Ir1 O4 W1(100) surface in Cmmm, #65, d_slab = 6.5 Å; PBE; calculated band gap: 0.00 eV
TiPtSTe3 in Pm, sheet, 2 layers; PBE+D3(BJ); calculated band gap: 0.00 eV